DFT results

Q: What does HSE06 on r2SCAN geometries give for an O atom (bonded to 1 Ga and 3 Zn; to 1 Ga and 2 Zn without the defect; 3.20 Å from the defect) at an O vacancy holding two H (charge 0; as two H on metals; the missing O was bonded to 2 Ga and 2 Zn; nearest metals Ga at 1.8 Å, Zn at 2.1 Å, Ga at 2.7 Å, Zn at 2.7 Å and Zn at 3.6 Å) in amorphous InGaZnO4 of low density (5.24 g/cm³) (remark: such values missed their lab check; a learned potential made the glass; includes a lasting rearrangement of the glass)?
A: The ¹⁷O quadrupolar coupling constant C_Q is -2.86 MHz.